Calculated properties

Formula & Space group & Method & Volume per atom [Å³ per atom] \\
\hline
TaNb$_7$ & I4/mmm & GFN1-xTB (tight binding) & 19 \\
AuAg2Sn4 & C2/m & r2SCAN & 23 \\